## Lu-Ni-Sn compound LuNi4Sn (F-43m, No. 216)
r2SCAN meta-GGA results
average Bader charge of Lu: 1.55 e
average Bader charge of Ni: -0.42 e
average Bader charge of Sn: 0.13 e